The (100) surface of KH₂N (P4₂/ncm) (12.4 Å film) was studied in PBEsol+D3, where its calculated smallest direct gap equals 2.297 eV.